Computed values

[GGA-PBEsol] Ti solute at the Σ3 (112)[11̄0] STGB in fcc Rh, one solute atom per 0.71 nm² (remark: the same calculation in r2SCAN missed its lab check): ΔE_seg for the most stable segregation site, bulk Rh substitutional reference (negative = attractive) = 0.04 eV